Computed values

With RPBE on rescaled r²SCAN geometries, we obtain for an additional Cl atom in a-Ti42Si8N50 (in one cell, at the highest saddle of the easiest endless path, with nearby atoms Si 2.08, Ti 2.35, Ti 2.67, Ti 2.73 Å away, without zero-point energy) (remark: not checked against measurements; the glass itself settled at a site, which makes this unsure; a site's energy may be too low, if the glass itself settled; the glass itself settled at a saddle, which makes this unsure; a most stable site has a host atom moved to another place, and a lower one may have been missed; for H in metallic glasses such barriers are mostly above the measured ones; a learned potential made the glass) an activation barrier for diffusion of 3.47 eV.

With RPBE on rescaled r²SCAN geometries, we obtain for an extra O atom in amorphous WSi2 (in one cell, at the highest saddle of the easiest endless path, with nearby atoms Si 1.71, Si 1.77, Si 1.96, W 2.58 Å away, without zero-point energy) (remark: not checked against measurements; the glass itself settled at a site, which makes this unsure; for H in metallic glasses such barriers are mostly above the measured ones; a learned potential made the glass) an activation barrier for diffusion of 1.87 eV.

With PBEsol on rescaled r²SCAN geometries, we obtain for an additional F atom in a-Ta4N5 (in one cell, at the highest saddle of the easiest endless path, with nearby atoms Ta 2.01, Ta 2.09, N 2.18, Ta 2.31 Å away, without zero-point energy) (remark: not checked against measurements; a most stable site has a host atom moved to another place, and a lower one may have been missed; an unconverged hop may be higher; for H in metallic glasses such barriers are mostly above the measured ones; a learned potential made the glass) an activation barrier for diffusion of 2.64 eV.

Calculations on an additional N atom in a-Ti37Al27C36 (average over simulation cells, zero-point energy not included) with PBEsol on rescaled r²SCAN geometries (remark: not checked against measurements; the glass itself settled at a site, which makes this unsure; for H in metallic glasses such barriers are mostly above the measured ones; a learned potential made the glass) yield an activation barrier for diffusion of 1.67 eV.

Calculations on an additional O atom in a-Ta2N (saddle point that sets the percolation threshold energy in one cell, nearby Ta at 1.95, 2.00 and 2.00 Å, not ZPE-corrected) with PBEsol on rescaled r²SCAN geometries (remark: not checked against measurements; the glass itself settled at a site, which makes this unsure; a most stable site has a host atom moved to another place, and a lower one may have been missed; for H in metallic glasses such barriers are mostly above the measured ones; a learned potential made the glass) yield an activation barrier for diffusion of 2.09 eV.

Calculations on an additional N atom in a-TiSi (average over simulation cells, zero-point energy not included) with r2SCAN meta-GGA (remark: not checked against measurements; a site's energy may be too low, if the glass itself settled; for H in metallic glasses such barriers are mostly above the measured ones; a learned potential made the glass) yield an activation barrier for diffusion of 2.36 eV.

Calculations on an extra O atom in amorphous W4N (in one cell, at the highest saddle of the easiest endless path, with nearby atoms W 2.00, W 2.00, W 2.10, W 2.11 Å away, without zero-point energy) with RPBE on rescaled r²SCAN geometries (remark: not checked against measurements; the glass itself settled at a site, which makes this unsure; a most stable site has a host atom moved to another place, and a lower one may have been missed; for H in metallic glasses such barriers are mostly above the measured ones; a learned potential made the glass) yield an activation barrier for diffusion of 2.06 eV.

Calculations on an additional C atom in a-Ta36Si14N50 (in one cell, at the highest saddle of the easiest endless path, with nearby atoms N 1.42, Si 1.83, Ta 2.10, Ta 2.11, Ta 2.26 Å away, without zero-point energy) with PBEsol on rescaled r²SCAN geometries (remark: not checked against measurements; the glass itself settled at a site, which makes this unsure; for H in metallic glasses such barriers are mostly above the measured ones; a learned potential made the glass) yield an activation barrier for diffusion of 2.69 eV.

With RPBE on rescaled r²SCAN geometries, we obtain for an additional N atom in a-TaN (average over simulation cells, zero-point energy not included) (remark: not checked against measurements; the glass itself settled at a site, which makes this unsure; a most stable site has a host atom moved to another place, and a lower one may have been missed; exchange with the host's own atoms wasn't searched, and may be easier; for H in metallic glasses such barriers are mostly above the measured ones; a learned potential made the glass) an activation barrier for diffusion of 2.86 eV.

Calculations on an extra F atom in amorphous TiN (in one cell, at the highest saddle of the easiest endless path, with nearby atoms Ti 1.94, Ti 2.05, N 2.16, Ti 2.25 Å away, without zero-point energy) with PBEsol on rescaled r²SCAN geometries (remark: not checked against measurements; a cell of the glass isn't fully settled; a most stable site has a host atom moved to another place, and a lower one may have been missed; for H in metallic glasses such barriers are mostly above the measured ones; a learned potential made the glass) yield an activation barrier for diffusion of 3.45 eV.